1. ordered YIn0.5Ga0.5O3 (space group R3, No. 146): DFT (PBEsol) mean electron mass 0.34 electron masses
2. TiTaCu2 (space group Fm-3m): MACE-MPA-0 (machine-learned potential) (remark: without LO-TO splitting) top optical phonon 203 cm⁻¹